Q: What does ωB97X-D3(BJ) give for gaseous VO2Br⁺ (doublet, cation of: bromodioxovanadium)?
A: The r(V-O) (center to ligand) is 1.543 Å, the V–Br distance is 2.506 Å, the Br–V–O angle is 104 ° and the bond angle ∠(O–V–O) is 107 °.

Q: What does ωB97X-D3(BJ) give for gaseous VOF⁺ (doublet, cation of: fluorooxovanadium)?
A: The V–O distance is 1.513 Å, the V–F distance is 1.708 Å and the F–V–O angle is 117 °.

Q: What does ωB97X-D3(BJ) give for gaseous V(OiPr)⁻ (quartet, anion of: isopropoxovanadium)?
A: The V–O distance is 1.874 Å.

Task: estimate the PBE0-D3(BJ) result for gaseous VO(NMe2)3.
Answer: V-O bond distance, center to ligand 1.569 Å, V-N bond distance, center to ligand 1.846 Å, partial charge on the central V from IAO population analysis 1.33 e and QTAIM charge on the central V 2.10 e

Task: estimate the ωB97X-D3(BJ) result for gaseous V(O)Me2 (name: dimethyloxovanadium).
Answer: V–O distance 1.558 Å, r(V-C) (center to ligand) 2.030 Å, bond angle ∠(C–V–C) 112 ° and C–V–O angle 111 °

Q: What does B3LYP-D4/C-PCM give for the third transition state in the aqueous cleavage of the V-O bond of VO(OH)2-OVO(OH)2 (a cluster model of V2O5) by HF with H3O⁺ (3 further explicit waters, etchant at 1 mol/L, its parts already together, a path on which the metal first binds the new group; at this point: V-O breaks)?
A: The internuclear distance of the scissile V–O bond to the leaving group is 3.155 Å and the magnitude of the imaginary frequency ν‡ is 46 cm^-1.

Q: What does ωB97X-D3(BJ) give for gaseous VO⁻ (triplet, anion of: vanadium monoxide)?
A: The V–O distance is 1.595 Å.